a-InGaZnO<sub>4</sub> model prepared by cooling at 3 K/ps, Ga atom (neighbours O at 1.90, 1.92, 1.97, 1.98 and 1.99 Å; nearest metal Zn at 2.80 Å; 3.74 Å from the defect) at interstitial H (charge 0; as H on metal; nearest metals Zn at 1.7 Å, Ga at 2.2 Å, Ga at 2.7 Å, In at 2.9 Å and Zn at 3.2 Å) / DFT (r2SCAN) (remark: a learned potential made the glass; this form is never the stable one in HSE06) / s contribution to the local spin moment in the PAW sphere: -0.002 electrons / p contribution to the atom's net spin in its projector augmented-wave (PAW) sphere: -0.001 electrons / local d spin magnetization in the PAW sphere: 0.001 electrons